Calculated properties

Q: What does HSE06 with spin–orbit coupling give for mobile holes (h⁺) in RuPSe (space group #14)?
A: The (PF/τ)_max (600 K, abs(S) ≥ 100 μV/K) is 13 ×10¹⁰ W/(m K² s).

Task: estimate the r2SCAN+U and HSE06 result for Na2MnGeO4 (space group #7).
Answer: stiffness matrix element C46 0.0 GPa

Task: estimate the r2SCAN+rVV10 and r2SCAN result for LaAgSnTe3 (space group #11).
Answer: strongest IR peak position 107 cm^-1, IR intensity of the most intense mode 469 km/mol, ΣI_IR 1665 km/mol and maximum polar-mode LO frequency ω_LO 151 cm^-1

Q: What does r2SCAN with spin–orbit coupling give for electrons in BaAu2O4 (space group I41/a) (remark: The electrons are so heavy that they may hop rather than move in bands, which the calculation assumes)?
A: The thermopower at 600 K for a doping level of 1e+18 cm⁻³ is -795 μV/K, the thermopower at 600 K for a doping level of 1e+19 cm⁻³ is -596 μV/K, the thermopower at 600 K for a doping level of 1e+20 cm⁻³ is -398 μV/K and the thermopower at 600 K for a doping level of 1e+21 cm⁻³ is -199 μV/K.